HSE06-D3(BJ)//r2SCAN+rVV10 gives the ligand transfer F* + SiCl4 → Cl* + SiFCl3, which hands Cl to a top Si atom (originally bonded to 3 N and 1 F) on β-phase Si3N4(0001) with surface densities of 6.0 nm⁻² for fluorine and 6.0 nm⁻² for NH (surface area of 1.50 nm² per cell) (remark: not checked against measurements) an energy of adsorption before the reaction step (negative if bound) of -0.46 eV, an energy change of reaction, separated reactants to products after desorption of 0.05 eV, a final-state energy before desorption, relative to the separated reactants of -0.42 eV and a product desorption energy of 0.47 eV. r2SCAN predicts that Os on Ag's site at the coherent twin boundary on (111) in Ag in Fm-3m has a magnetic moment of Os far from the fault of 0.87 μ_B. rev-vdW-DF2 predicts that the reaction cyclo[CCHCHCHCHCH]* → cyclo[CCCHCHCHCH]* + H* on Al-terminated RuAl(100) (remark: not checked against measurements) has a reaction energy for separately adsorbed reactants and products of 0.32 eV. ωB97X-D3(BJ) gives gaseous SiBr(OSiH3)3 a molecular dipole moment of 0.09 D. r2SCAN predicts that an In atom (bonded to 6 O; to 5 O without the defect; 2.63 Å from the defect) at interstitial H (charge +1; as a hydroxyl; nearest metals Zn at 2.4 Å, Zn at 2.5 Å, Zn at 2.6 Å, Ga at 2.6 Å and In at 2.6 Å) in amorphous phase of InGaZnO4 (270 K/ps quench) (remark: not checked against measurements; a learned potential made the glass; without the cell's charged background, about 0.2 eV higher per unit of positive charge; with the core hole its sign may differ) has an initial-state In 1s core-level binding energy shift relative to the In average in the defect-free film of 0.23 eV and an initial-state indium 1s core-electron binding energy minus that of the same atom without the defect of -0.02 eV. ωB97M-V//ωB97X-D3(BJ) predicts that the gas-phase abstraction Ru(CH2CHCHCH2)(PhEt) + H → Ru(cyclo[C(CH2CH2)CHCHCHCHCH])(CH2CHCHCH2) + H2 (PhEt: ethylbenzene) (remark: this method missed its lab check on activation energies) has an activation enthalpy at 298 K relative to the separated reactants on the doublet surface of 38.3 kJ/mol. scalar-relativistic r2SCAN predicts that a free pair of neutral beryllium and rhodium atoms (lowest electronic state found, relative to the separated-atom limit) (remark: not checked against measurements) has an interaction energy at a separation of 1.5 Å of -0.603 eV and an interaction energy at a separation of 1.6 Å of -1.712 eV. ωB97M-V//ωB97X-D3(BJ) gives Br⁺ fragment ion production via e⁻ + GeBr2 → GeBr + Br⁺ + 2e⁻ in the gas phase (remark: not checked against measurements) a thermodynamic energy threshold E_thr at 0 K of 15.05 eV. transition-state theory on HSE06-D3(BJ)//r2SCAN+rVV10 predicts that the reaction Si-H* + Si2H6 → Si-SiH3* + SiH4 (ligand exchange on a hydrogen-ended surface) on H/Si(100)-(2×1) with one H at each end of every dimer (in-plane supercell area of 1.18 nm²) (remark: not checked against measurements) has a lg(k/s⁻¹) for passage over the barrier from the adsorbed state at 300 °C of -6.7 and a lg(k/s⁻¹) for passage over the barrier from the adsorbed state at 400 °C of -3.9. r2SCAN+rVV10//rev-vdW-DF2 predicts that the RuCl4* + B* → RuCl3* + BCl* step on the (0001) surface of Ru (remark: this method puts whole depositions too far uphill) has a reaction energy for separately adsorbed reactants and products of 0.57 eV. TASK on r2SCAN geometries gives InP (F-43m) with Se on 3.7% of the P sites (7.3×10²⁰ cm⁻³) (periodic array of neutral dopants, at the undoped r2SCAN+rVV10 lattice, no spin-orbit coupling) (remark: the same calculation in HSE06 missed its lab check; the sampled k-points may miss some valleys) a blue shift of the absorption edge of the undoped host at the same electron concentration in jellium of 0.815 eV, an electron effective mass from the plasma frequency (undoped host in jellium, same n) of 0.287 m_e and an unscreened Drude plasma energy with the dopants replaced by jellium at the same free-electron density of 1.87 eV. B2GP-PLYP-D3(BJ)//ωB97X-D3(BJ) gives the gas-phase dissociative electron attachment e⁻ + Rh(acac)(C2H4) → Rh(acac)⁻ + C2H4 (acac: acetylacetonato) (remark: not checked against measurements; a ground state's spin is unsure) a thermodynamic energy threshold E_thr at 0 K of 1.57 eV. rev-vdW-DF2//r2SCAN+rVV10 gives the reaction Hf(NMe2)4 → C8H23HfN4* + H* (by C-H scission, on the surface's metal atoms; Hf(NMe2)4 = tetrakis(dimethylamido)hafnium) on bare TiN(100) (1.16 nm² cell) (remark: not checked against measurements) an adsorbed-product state energy with respect to the isolated reactants of -2.24 eV. PBEsol with spin–orbit coupling + Landauer transport predicts that the sigma 9 asymmetric [1-10] tilt boundary between the (552) and (-1-12) faces of two fcc Ir grains (remark: the same calculation in r2SCAN missed its lab check) has a specific resistance of 0.637 fΩ m², a mean electron reflectance with the (552) grain as the incident side of 54.6 %, a mean electron reflectance with the (-1-12) grain as the incident side of 54.9 % and a G/A (Landauer) of 0.8589 ×10¹⁵ S/m². r2SCAN predicts that a C_i center in β-gallia (μ_tot(q = +3) = 1 μB, μ_tot(q = +2) = 0 μB, q = +2 in a metastable atomic configuration) (remark: one charge is never the lowest (negative U); such values missed their lab check) has an E_rel (q = +3, from the q = +2 geometry) of 1.89 eV. BEEF-vdW on rescaled rev-vdW-DF2 geometries gives a single ruthenium solute atom on a substitutional site 4.6 Å below the (111) surface of platinum (remark: the same calculation in rev-vdW-DF2 missed its lab check on pure metals) a Ru-for-Pt substitution energy vs. solid ruthenium and platinum of 0.05 eV.